the reaction PF2O* → PF2* + O* on Ru(0001) by rev-vdW-DF2 (remark: not checked against measurements) → reaction energy with each species adsorbed separately -0.31 eV
CH3C(O)CC(CH3)O(ads) → CH3C(O)CC(CH2)O(ads) + H(ads) on the Mo(110) surface by r²SCAN+rVV10//rev-vdW-DF2 (remark: not checked against measurements) → reaction energy with each species adsorbed separately -0.31 eV